Q: What does DFT-HSE06 give for InGaAlAs3 [P3m1] (+3% uniaxial strain along [0001])?
A: The theoretical lowest direct bandgap is 0.814 eV.